DFT results

Formula & Space group & Method & Atomic volume [A^3/atom] \\
\hline
ZrZn8Si7Sb4As12 & #1 & r²SCANh & 23.1 \\